First-principles data

* HfV intermetallic (Pm3̄m): PET-OMat-S (machine-learned potential) elastic Debye temperature θ_D 210.2 K
* strontium aluminum telluride SrAl₂Te₄ (P4/nbm): GGA-PBEsol elastic Debye temperature θ_D 195.5 K
* In5As4Sb (Imm2): PET-OMAD-S (machine-learned potential) elastic Debye temperature θ_D 220.0 K
* Al₇P₄As₃ (R3): PET-MAD-S 1.6 (machine-learned potential) elastic Debye temperature θ_D 457.8 K
* Ti₂Au intermetallic (I4/mmm): GGA-PBEsol elastic Debye temperature θ_D 310.0 K
* Cu₃Sc₃SeS₅ (P31m): HSE06 elastic Debye temperature θ_D 366.8 K
* Nb₃SiN (Cmcm): GGA-PBEsol elastic Debye temperature θ_D 554.0 K
* vanadium titanium oxide V₂Ti₂O₇ (P1̄): GGA-PBEsol elastic Debye temperature θ_D 522.8 K
* Pb₂Sr₂NaB₃N₆ (Fmmm): HISS elastic Debye temperature θ_D 372.8 K
* tungsten molybdenum carbide WMo₃C₄ (Pmn2₁): GGA-PBEsol elastic Debye temperature θ_D 767.8 K
* strontium calcium yttrium oxide SrCaY₄O₈ (F4̄3m): HSE06 elastic Debye temperature θ_D 428.1 K
* Mg₆SSe₅ (P31m): GGA-PBEsol elastic Debye temperature θ_D 250.3 K
* Ga₈Ag₆Pd₂Sr₃Ba (Fmm2): PET-MAD-S 1.6 (machine-learned potential) elastic Debye temperature θ_D 210.4 K
* CsKS (P4/nmm): GGA-PBEsol elastic Debye temperature θ_D 156.4 K
* barium strontium zinc oxide BaSr₂Zn₃O₆ (C2): r²SCAN elastic Debye temperature θ_D 333.2 K
* ScAuGa intermetallic (Pnma): PET-MAD-S 1.6 (machine-learned potential) elastic Debye temperature θ_D 249.6 K
* magnesium cadmium selenide MgCd₄Se₅ (I4̄): GGA-PBEsol elastic Debye temperature θ_D 189.6 K
* Zn₂HgS₂Se (P3m1): GGA-PBEsol elastic Debye temperature θ_D 241.6 K
* Ca5MgTe4S2 (C2/m): SevenNet-l3i5 (machine-learned potential) elastic Debye temperature θ_D 258.9 K
* Hf₃CSb (Cmcm): GGA-PBEsol elastic Debye temperature θ_D 329.6 K
* Ni₂Pd₃AuZn₆ intermetallic (I4mm): GGA-PBEsol elastic Debye temperature θ_D 318.7 K
* Mg2NbN3 (C2/c): GGA-PBEsol elastic Debye temperature θ_D 597.2 K
* Y3InS (Cmcm): GGA-PBEsol elastic Debye temperature θ_D 301.5 K
* AuYSrSe₂S (Pm): PET-OMAD-S (machine-learned potential) elastic Debye temperature θ_D 229.8 K